Calculated properties

Task: estimate the GGA-PBEsol result for Sn2Ag3Au3 (#187).
Answer: lowest zone-center optical phonon frequency (negative if imaginary) 37.20 1/cm, basal-plane ρ_e-ph at 300 K 18.85 uOhm cm, c-axis resistivity due to electron-phonon scattering at 300 K 13.94 uOhm cm, EPC constant λ 0.453 and mean free path l_e of conduction electrons at 300 K 8.944 nm

Task: estimate the PET-MAD-S 1.6 (machine-learned potential) result for SnIrZrLi (#216).
Answer: lowest zone-center optical phonon frequency (negative if imaginary) 135.4 1/cm